- Li2SrSiTe4(211) slab (No. 121): r2SCAN E_surf 0.36 J m-2
- calcium hydroxychloride (Ca(OH)Cl) (No. 186), (10-10) face: r2SCAN+rVV10 ionisation energy 6.93 eV